DFT results

Within HSE06, the (001) Na₂PdO₃ surface in C2/m, No. 12 (half a layer of Na termination above 3 O, from the bulk band edges) (remark: The ionisation energy lies outside the usual range, so it may be wrong) is found to have an electron affinity of -0.24 eV.
The V_Si defect in Be₂Si₂As₃P in C2, No. 5 was studied in r2SCAN with HSE06 band edges (remark: further charges may be stable), where its unpaired electrons (charge +1) equals 1, its unpaired electrons (charge 0) equals 0.00 and its unpaired electrons (charge -2) equals 2.
C on O's site next to Ti on Zr's site in monoclinic ZrO2 in P21/c was studied in r2SCAN (remark: the host may rearrange around C_O–Ti_Zr(+6); C_O–Ti_Zr(+6) may not be converged; C_O(+6) may not be converged), where its binding energy (positive if they attract) (C_O(+6) + Ti_Zr(0) → C_O–Ti_Zr(+6)) equals 0.70 eV.
Within r2SCAN+rVV10 with HSE06 band edges, the Co_Cd defect in wurtzite CdS (in the growth environment that most promotes this defect) is found to have a formation energy with Fermi level at valence band top (charge +1) of -0.02 eV, a formation energy with Fermi level at valence band top (charge 0) of 0.20 eV and a formation energy with Fermi level at valence band top (charge -1) of 2.79 eV.